Calculated properties

We ran DFT (r2SCAN) on CuMn₂Se₄ (Fd3̄m) and found that its electronic density of states near the Fermi level (within about 0.4 eV) is 0.382 states/eV per atom, its spin polarization around the Fermi energy is 88.30 % and its largest local spin magnetic moment μ_spin is 3.848 μB.
When Ir-site Ga in A15 Mo₃Ir (1/8 substitution) is calculated with vdW-DF, the electronic density of states near the Fermi level (within about 0.4 eV) is 1.022 states/eV per atom.
We ran hybrid DFT (HSE06) on La₂YMn₄Sn₄ (Immm) (remark: not the ground state) and found that its electronic density of states near the Fermi level (within about 0.4 eV) is 0.522 states/eV per atom, its spin polarization around the Fermi energy is -60.52 % and its largest local spin magnetic moment μ_spin is 4.367 μB.
When B substituting for C (next to 3 Si and 1 Ta) in TaTi2SiC4 (P3m1) (1 in 16) is calculated with DFT (PBEsol), the electronic density of states near the Fermi level (within about 0.4 eV) is 0.242 states/eV per atom.
We ran DFT (r2SCAN) on BeCuS₂ (P4̄m2) and found that its electronic density of states near the Fermi level (within about 0.4 eV) is 0.481 states/eV per atom.
When a neutral C-on-Ge antisite defect (1-fold site) in Ge₃SiC₄ (Pm) (32-atom host supercell) is calculated with hybrid DFT (HSE06), the electronic density of states near the Fermi level (within about 0.4 eV) is 0.165 states/eV per atom.
We ran TASK on Ag substituting for Pd (site 1 of 2) in Sr8Pd5Au (I-4) (20% Ag) and found that its electronic density of states near the Fermi level (within about 0.4 eV) is 0.462 states/eV per atom.
When Co substituting for Ni (3-fold site) in IrNi2AgO6 (R3) (25% Co) is calculated with vdW-DF2, the electronic density of states near the Fermi level (within about 0.4 eV) is 0.745 states/eV per atom, the spin polarization around the Fermi energy is -1.49 %, the total magnetic moment per cell is 4.25 μB and the largest local spin magnetic moment μ_spin is 1.209 μB.
We ran DFT (PBEsol) on a neutral Ca vacancy in Ca2AgCu3Sn4 (P-4m2) (30-atom cell) and found that its electronic density of states near the Fermi level (within about 0.4 eV) is 0.436 states/eV per atom.
We ran DFT (PBEsol) on Cd substituting for Zn in SrCa2Zn2 (P4/mbm) (1 in 12) and found that its electronic density of states near the Fermi level (within about 0.4 eV) is 0.806 states/eV per atom.
We ran vdW-DF3-opt2 on Ta₃Nb₁₃ (Amm2) and found that its electronic density of states near the Fermi level (within about 0.4 eV) is 1.442 states/eV per atom.
When MgZr₁₂Al₃ (P4/mmm) is calculated with hybrid DFT (HSE06), the electronic density of states near the Fermi level (within about 0.4 eV) is 0.691 states/eV per atom.